compound, case, functional, remark, result
the reaction cyclo[CH(O)CHCH2CH2CHCH]* + O* → cyclo[CH(O)CHCH2CHCHCH]* + OH* on Rh(211), -, harmonic transition-state theory on r2SCAN+rVV10//rev-vdW-DF2, the same calculation in rev-vdW-DF2 missed its lab check on barriers; the slab's lower magnetic state isn't used, log10 of the forward rate constant in site⁻¹ s⁻¹ at 200 °C and unit coverages 3.3; log10 of the forward rate constant in site⁻¹ s⁻¹ at 300 °C and unit coverages 5.0; log10 of the forward rate constant in site⁻¹ s⁻¹ at 400 °C and unit coverages 6.2; base-10 logarithm of the per-site reverse rate constant in s⁻¹ at 300 °C and unit coverages -1.7
the reaction Ru(CH3C(O)CHC(CH2)O)(acac)(CO)2* → Ru(acac)(CO)2* + CH3C(O)CHC(CH2)O* on Ru(0001) precovered with 15.7 Si per nm², "1.59 nm² cell, acac: acetylacetonate", harmonic transition-state theory on RPBE//rev-vdW-DF2, "an adsorbed state may be short-lived; the search may have missed a lower arrangement of the layer; the barrier may be far too high, as the top wasn't joined to the reactant; no saddle, as the path falls straight to the products; further bonds break past the saddle", log10 k_fwd (s⁻¹) at 200 °C 2.6; log10 k_fwd (s⁻¹) at 300 °C 4.2; log10 k_fwd (s⁻¹) at 400 °C 5.3
the reaction MoOI3* → MoOI2* + I* on Mo(321), -, harmonic transition-state theory on rev-vdW-DF2, "this method missed its lab check on barriers; a pose with a barely broken bond is lower; the barrier may be too low, as DFT didn't follow the whole path", log10 k_fwd (s⁻¹) at 200 °C 12.1; log10 k_fwd (s⁻¹) at 300 °C 12.1; log10 k_fwd (s⁻¹) at 400 °C 12.2